Calculated properties

trigonal titanium beryllium carbide (Ti4Be2C5) (P-3m1, #164) by DFT-r2SCAN → volume per atom 9.2 A^3/atom
tetragonal BeSiAs2 (P-4m2, #115) by DFT-r2SCAN → calculated direct band gap 1.22 eV
ZnBe4Te5 (I-4), (120) surface by r²SCAN+rVV10 → surface formation energy 0.55 J m⁻²
trigonal Li6TeS2 (P-3m1, #164) by QSGW → lowest direct quasiparticle bandgap at the QSGW level 5.17 eV
tetragonal BiDyNdO4Br (P4mm, #99) by DFT-HSE06 (remark: 4f levels left out) → calculated bandgap 3.09 eV
IrSb (P63/mmc) by DFT-r2SCAN → magnetic moment 0.00 μ_B/atom
trigonal TaTi4B4N3 (P-3m1, #164) by DFT-PBEsol → magnetic moment 0.00 μ_B/atom
CsKSn2O3 (R-3m) by r²SCAN+rVV10 → formation enthalpy -1.61 eV per atom
cubic GaCu32Li16Ge3Si12 (Im-3m, #229) by DFT-PBEsol → volumetric mass density 6.18 g/cc, energy relative to the most stable decomposition products 11 meV per atom, density of states at the Fermi energy 0.25 per eV per atom
trigonal rubidium bismuth double molybdate (P-3m1, #164) by an optimally tuned hybrid (PBE-based, with a spin-orbit correction) → calculated smallest vertical gap minus fundamental gap at the optimally tuned hybrid level 0.00 eV
trigonal magnesium gallium silicide (Mg6GaSi2) (P-3m1, #164), (01-13) surface by DFT-r2SCAN → work function φ 3.87 eV
orthorhombic cesium manganese gold telluride (CsMn3AuTe4) (Ima2, #46) by r²SCAN+rVV10 → bulk modulus B 17 GPa
tetragonal lead iron osmium oxide (Pb2FeOsO6) (I4mm, #107) by HSE06 with independent particles, at long wavelengths → static-limit birefringence Δn(0) at the HSE06 independent-particle level 0.014, n(0) (HSE06, IPA) 2.52
tetragonal zinc gallium telluride (Zn2Ga2Te3) (I41/amd, #141) by DFT-HSE06 → calculated direct band gap 0.52 eV, calculated SOC-corrected band gap 0.47 eV
rhombohedral dilithium cyanamide (R-3, #148), (11-20) surface by DFT-r2SCAN → surface formation energy 0.44 J m⁻²
monoclinic Sc4SbSeBr4 (P2/m, #10) by r²SCAN, for the best-conducting or the mean polarisation (remark: above a zero of ε1 at 1.61 eV that is too damped to count) → energy of the lowest-lying plasmon mode for the most conducting or the mean polarization 10.54 eV